Simulation summary

1. a-GaZnO (Ga:Zn = 5:1), O atom (neighbours Ga at 1.82 Å (which has 3 O), Ga at 1.91 Å (5 O), Zn at 1.97 Å (5 O); 2.67 Å from the defect) at an O vacancy with one H 2.5 Å away (charge 0; as H on metal; the missing O was bonded to 2 Ga and 1 Zn; the metals nearest to the vacant site are Ga at 1.7 Å, Ga at 1.8 Å, Zn at 2.4 Å, Ga at 2.9 Å and Ga at 3.1 Å): LAK on r2SCAN geometries (remark: not checked against measurements; a learned potential made the glass; this form is never the stable one in HSE06) ¹⁷O isotropic hfcc -30.2 MHz, principal value of A(¹⁷O) with the smallest magnitude -18.0 MHz, intermediate-magnitude ¹⁷O A-tensor principal component -18.4 MHz, principal value of A(¹⁷O) with the largest magnitude -54.2 MHz
2. a-InGaO (In:Ga = 1:2), O atom (neighbours Ga at 1.83 Å (which has 4 O), Ga at 1.84 Å (4 O), In at 2.46 Å (6 O); 2.91 Å from the defect) at an O vacancy (charge +1; the missing O was bonded to 3 Ga; nearest metals Ga at 1.6 Å, Ga at 1.8 Å, Ga at 2.1 Å, In at 3.1 Å and Ga at 3.6 Å): LAK on r2SCAN geometries (remark: not checked against measurements; a learned potential made the glass; it may ionize in a larger cell; this form is never the stable one in HSE06) ¹⁷O isotropic hfcc -61.2 MHz, principal value of A(¹⁷O) with the smallest magnitude -50.8 MHz, intermediate-magnitude ¹⁷O A-tensor principal component -50.9 MHz, principal value of A(¹⁷O) with the largest magnitude -82.0 MHz
3. amorphous In-Ga-Zn oxide (In:Ga:Zn = 1:4:1), O atom (neighbours Ga at 1.86 Å (which has 4 O), Zn at 1.90 Å (4 O), Ga at 1.98 Å (4 O); 2.57 Å from the defect) at an O vacancy (charge +1; the missing O was bonded to 2 Ga and 1 Zn; nearest metals Ga at 1.7 Å, Ga at 2.5 Å, Zn at 2.6 Å, Ga at 2.9 Å and Ga at 3.5 Å): r²SCAN (remark: not checked against measurements; a learned potential made the glass; it may ionize in a larger cell; this form is never the stable one in HSE06) ¹⁷O isotropic hfcc -120 MHz, principal value of A(¹⁷O) with the smallest magnitude -113 MHz, intermediate-magnitude ¹⁷O A-tensor principal component -113 MHz, principal value of A(¹⁷O) with the largest magnitude -134 MHz
4. a-GaZnO (Ga:Zn = 2:1), O atom (neighbours Ga at 1.84 Å (which has 4 O), Ga at 1.87 Å (4 O), Zn at 1.99 Å (3 O); 3.4 Å from the defect) at an O vacancy (charge +1; the missing O was bonded to 2 Ga and 2 Zn; nearest metals Zn at 1.8 Å, Zn at 1.8 Å, Ga at 2.1 Å, Ga at 2.4 Å and Ga at 3.5 Å): HSE06 on r2SCAN geometries (remark: not checked against measurements; a learned potential made the glass; this form is never the stable one in HSE06) ¹⁷O isotropic hfcc -47.4 MHz, principal value of A(¹⁷O) with the smallest magnitude -40.1 MHz, intermediate-magnitude ¹⁷O A-tensor principal component -40.4 MHz, principal value of A(¹⁷O) with the largest magnitude -61.7 MHz
5. a-GaZnO (Ga:Zn = 1:5), O atom (neighbours Ga at 1.82 Å (which has 4 O), Zn at 1.93 Å (3 O), Zn at 1.95 Å (4 O); 3.51 Å from the defect) at an O vacancy holding one H (charge 0; as H on metal; the missing O was bonded to 4 Zn; nearest metals Zn at 2.0 Å, Zn at 2.0 Å, Zn at 2.1 Å, Zn at 2.3 Å and Zn at 3.5 Å): LAK on r2SCAN geometries (remark: not checked against measurements; a learned potential made the glass; it may ionize in a larger cell; this form is never the stable one in HSE06) ¹⁷O isotropic hfcc -67.6 MHz, principal value of A(¹⁷O) with the smallest magnitude -57.9 MHz, intermediate-magnitude ¹⁷O A-tensor principal component -58.3 MHz, principal value of A(¹⁷O) with the largest magnitude -86.6 MHz